Calculated properties

Calculations on Mo3Co4Ni5 in P4/mmm (-1.5% uniaxial strain along [110]) with r2SCAN meta-GGA yield a mean ε_trans of 0.480 %.
Calculations on tetradymite-type Bi2Te2Se in R-3m (+0.75% uniaxial strain along [1-100]) with HSE06+D3 yield a mean ε_trans of -0.262 %.
Calculations on tetragonal magnesium hafnium nitride (MgHf4N5) in I4/m (+0.75% uniaxial strain along [001]) with r2SCAN meta-GGA yield a mean ε_trans of -0.124 %.
Calculations on rhombohedral lithium calcium lead chloride (Li2CaPbCl6) in R3 (-1.5% uniaxial strain along [0001]) with HSE06 hybrid DFT yield a mean ε_trans of 0.285 %.
Calculations on trigonal molybdenum cobalt nickel silicide (Mo3Co2NiSi3) in P3m1 (-2% uniaxial strain along [1-100]) with r2SCAN meta-GGA yield a mean ε_trans of 0.826 %.
Calculations on trigonal Zr3TiC2Sn2 in P3m1 (+1.2% uniaxial strain along [11-20]) with r2SCAN meta-GGA yield a mean ε_trans of -0.286 %.
Calculations on ilmenite-type ZnTiO3 in R-3 (+0.5% uniaxial strain along [0001]) with HSE06 hybrid DFT yield a mean ε_trans of -0.106 %.
With r2SCAN meta-GGA, we obtain for rhombohedral magnesium cadmium zinc oxide (Mg2CdZn4O7) in R3m (-1.5% uniaxial strain along [0001]) a mean ε_trans of 0.454 %.
With r2SCAN meta-GGA, we obtain for rhombohedral FeMn3Ni3 intermetallic in R3m (-0.8% uniaxial strain along [0001]) a mean ε_trans of 0.163 %.
With r2SCAN meta-GGA, we obtain for rhombohedral In5N4P in R3m (-1% uniaxial strain along [11-20]) a mean ε_trans of 0.310 %.
With DFT (PBEsol), we obtain for trigonal Ni2Co5Si2Ge2 in P3m1 (+1% uniaxial strain along [11-20]) a mean ε_trans of -0.347 %.
With r2SCAN meta-GGA, we obtain for tetragonal Mn8Sn intermetallic in I4/mmm (+2% uniaxial strain along [001]) a mean ε_trans of -0.723 %.